Ga dangling bond (backed by three N) after O addition, near the interface of Si₃N₄ on the polar faces of GaN, 0.6 Å into the GaN from its (0001) gallium-face interface with Si₃N₄ (interface 1)
functional: HISS
remark: one site in one model; the site was built around H, so may be tight; a lower structure may be missing; the passivant also bonds to other atoms; not checked against measurements
passivation reaction energy relative to O₂ molecules, with the Fermi level at GaN midgap (negative if exothermic): -3.00 eV
passivation reaction energy (negative if exothermic) from H2O, releasing H2 (Fermi level at mid-gap of GaN): -0.24 eV